First-principles data

Calculations on the gas-phase dissociative ionization e⁻ + GeH3(tBu) → GeH2(tBu) + H⁺ + 2 e⁻ with PBE0-D3(BJ)//ωB97X-D3(BJ) (remark: not checked against measurements) yield a thermochemical threshold Eth(0 K) of 17.09 eV.

Calculations on the gas-phase ion-pair formation e⁻ + Zr(OEt)3 → Zr(OEt)2⁺ + OEt⁻ + e⁻ with B2GP-PLYP-D3(BJ)//ωB97X-D3(BJ) (remark: not checked against measurements) yield a thermochemical threshold Eth(0 K) of 9.22 eV.

With PBE0-D3(BJ)//ωB97X-D3(BJ), we obtain for the gas-phase dissociative ionization e⁻ + Ir(C2H4) → Ir + C2H4⁺ + 2 e⁻ (remark: not checked against measurements; includes a large, rough spin-orbit shift) a thermochemical threshold Eth(0 K) of 12.25 eV.

With ωB97M-V//ωB97X-D3(BJ), we obtain for the electron-induced breakup of a free Co(SiCl3) molecule into atomic cobalt, the SiCl3⁺ cation and 2 outgoing electrons (remark: not checked against measurements) a thermochemical threshold Eth(0 K) of 10.61 eV.

Calculations on the gas-phase dissociative electron attachment e⁻ + Hf(NMe2)3(OMe) → Hf(NMe2)3⁻ + OCH3 with ωB97M-V//ωB97X-D3(BJ) (remark: not checked against measurements) yield a thermochemical threshold Eth(0 K) of 5.18 eV.

Calculations on the gas-phase ion-pair formation e⁻ + Sn(O)Me → SnO⁻ + CH3⁺ + e⁻ with r2SCAN-D4//ωB97X-D3(BJ) (remark: not checked against measurements) yield a thermochemical threshold Eth(0 K) of 10.00 eV.

With ωB97M-V//ωB97X-D3(BJ), we obtain for the gas-phase dissociative ionization e⁻ + SiHMe2Cl → SiHMeCl + CH3⁺ + 2 e⁻ (remark: not checked against measurements) a thermochemical threshold Eth(0 K) of 13.74 eV.

With ωB97M-V//ωB97X-D3(BJ), we obtain for the gas-phase electron-impact dissociative ionization Ti(GeH3)Cl3 + e⁻ → Ti(GeH3)Cl2⁺ (rearranged) + Cl + 2e⁻ (remark: not checked against measurements; a ground state's spin is unsure) a thermochemical threshold Eth(0 K) of 12.01 eV.

Calculations on the reaction ReO3(NH2)(g) + e⁻ → ReO3(g) + NH2⁺(g) + 2e⁻ with B2GP-PLYP-D3(BJ)//ωB97X-D3(BJ) (remark: not checked against measurements) yield a thermochemical threshold Eth(0 K) of 15.19 eV.

Calculations on the gas-phase ion-pair formation e⁻ + Ir(CO)3 → Ir(CO)2⁻ + CO⁺ + e⁻ with PBE0-D3(BJ)//ωB97X-D3(BJ) (remark: not checked against measurements) yield a thermochemical threshold Eth(0 K) of 13.57 eV.

Calculations on the gas-phase electron–SiCl(NH2) collision process yielding the Si(NH2)⁺ fragment ion, a neutral Cl atom and 2 free electrons with r2SCAN-D4//ωB97X-D3(BJ) (remark: not checked against measurements) yield a thermochemical threshold Eth(0 K) of 11.50 eV.

Calculations on the gas-phase dissociative ionization e⁻ + GaMe2(NHtBu) → GaMe2 + NHtBu⁺ (rearranged) + 2 e⁻ with r2SCAN-D4//ωB97X-D3(BJ) (remark: not checked against measurements) yield a thermochemical threshold Eth(0 K) of 8.51 eV.

With B2GP-PLYP-D3(BJ)//ωB97X-D3(BJ), we obtain for the fragmentation of an isolated GeH(NH2)2 molecule into GeH(NH2)⁻ and NH2 upon electron attachment (remark: not checked against measurements) a thermochemical threshold Eth(0 K) of 1.75 eV.

Calculations on the gas-phase dissociative electron attachment e⁻ + SiH3(SMe) → SiH2(SMe)⁻ + H with CCSD(T)//ωB97X-D3(BJ) (remark: not checked against measurements) yield a thermochemical threshold Eth(0 K) of 2.11 eV.

With r2SCAN-D4//ωB97X-D3(BJ), we obtain for the gas-phase reaction e + Al(OAc)2 → Al(OAc) + OAc⁺ + 2e with rearrangement of the cation (remark: not checked against measurements) a thermochemical threshold Eth(0 K) of 11.90 eV.

Calculations on the SbS + S⁻ channel of DEA to gaseous SbS2 with CCSD(T)//ωB97X-D3(BJ) (remark: not checked against measurements) yield a thermochemical threshold Eth(0 K) of 0.33 eV.

With CCSD(T)//ωB97X-D3(BJ), we obtain for the fragmentation of an isolated AlH(CF3) molecule into AlH⁻ and CF3 upon electron attachment (remark: not checked against measurements) a thermochemical threshold Eth(0 K) of 1.66 eV.

Calculations on the ionizing collision of an electron with a free SF6 molecule producing SF5 + F⁺ + 2e with r2SCAN-D4//ωB97X-D3(BJ) (remark: not checked against measurements) yield a thermochemical threshold Eth(0 K) of 21.69 eV.

With CCSD(T)//ωB97X-D3(BJ), we obtain for the gas-phase dissociative electron attachment e⁻ + AlMeI2 → AlI2 + CH3⁻ (remark: not checked against measurements) a thermochemical threshold Eth(0 K) of 3.36 eV.

With r2SCAN-D4//ωB97X-D3(BJ), we obtain for ion-pair production in the gas phase (e + FeF(CO)2 → Fe(CO)2⁺ + F⁻ + e) (remark: not checked against measurements; a ground state's spin is unsure) a thermochemical threshold Eth(0 K) of 8.61 eV.

Calculations on the reaction TiF4(py)(g) + e⁻ → TiF3(py)(g) + F⁻(g) (py: pyridine) with PBE0-D3(BJ)//ωB97X-D3(BJ) (remark: not checked against measurements) yield a thermochemical threshold Eth(0 K) of 1.97 eV.

Calculations on the gas-phase dissociative electron attachment e⁻ + BH(NEt2) → BH⁻ + NEt2 with PBE0-D3(BJ)//ωB97X-D3(BJ) (remark: not checked against measurements) yield a thermochemical threshold Eth(0 K) of 4.45 eV.

Calculations on the gas-phase dissociative ionization e⁻ + NbI3 → NbI2 + I⁺ + 2 e⁻ with PBE0-D3(BJ)//ωB97X-D3(BJ) (remark: not checked against measurements; includes a large, rough spin-orbit shift) yield a thermochemical threshold Eth(0 K) of 13.33 eV.

Calculations on the gas-phase dissociative ionization e⁻ + SnH3(NEt2) → SnH3 + NEt2⁺ (rearranged) + 2 e⁻ with B2GP-PLYP-D3(BJ)//ωB97X-D3(BJ) (remark: not checked against measurements) yield a thermochemical threshold Eth(0 K) of 7.65 eV.

With PBE0-D3(BJ)//ωB97X-D3(BJ), we obtain for the gas-phase ion-pair formation e⁻ + FeCpH(CO)2 → FeH(CO)2⁺ + Cp⁻ + e⁻ (remark: not checked against measurements; a ground state's spin is unsure; a structure keeps a stray imaginary mode) a thermochemical threshold Eth(0 K) of 9.64 eV.

With ωB97M-V//ωB97X-D3(BJ), we obtain for the gas-phase dissociative electron attachment e⁻ + MgCl(OiPr) → MgCl⁻ + OiPr (remark: not checked against measurements) a thermochemical threshold Eth(0 K) of 2.49 eV.

With r2SCAN-D4//ωB97X-D3(BJ), we obtain for the ionizing collision of an electron with a free NiOCl molecule producing NiCl + O⁺ + 2e (remark: not checked against measurements) a thermochemical threshold Eth(0 K) of 17.95 eV.

With ωB97M-V//ωB97X-D3(BJ), we obtain for the gas-phase ion-pair formation e⁻ + ZnCl(hfac) → ZnCl⁺ + hfac⁻ + e⁻ (hfac: hexafluoroacetylacetonato) (remark: not checked against measurements) a thermochemical threshold Eth(0 K) of 9.12 eV.

Calculations on the gas-phase dissociative electron attachment e⁻ + Rh(C5Me5)(CO) → Rh(CO) + C5Me5⁻ with PBE0-D3(BJ)//ωB97X-D3(BJ) (remark: not checked against measurements; a ground state's spin is unsure) yield a thermochemical threshold Eth(0 K) of 1.64 eV.

With B2GP-PLYP-D3(BJ)//ωB97X-D3(BJ), we obtain for the SbHF⁻ + H dissociation channel of electron attachment to an isolated SbH2F molecule (remark: not checked against measurements) a thermochemical threshold Eth(0 K) of 1.33 eV.

Calculations on the gas-phase electron–TaCl3I collision process yielding the TaCl2I⁺ fragment ion, a neutral Cl atom and 2 free electrons with CCSD(T)//ωB97X-D3(BJ) (remark: not checked against measurements) yield a thermochemical threshold Eth(0 K) of 11.67 eV.

Calculations on the TiI2⁻ + O dissociation channel of electron attachment to an isolated TiOI2 molecule with CCSD(T)//ωB97X-D3(BJ) (remark: not checked against measurements; some of this molecule's thresholds have a large triples correction; a ground state's spin is unsure) yield a thermochemical threshold Eth(0 K) of 5.26 eV.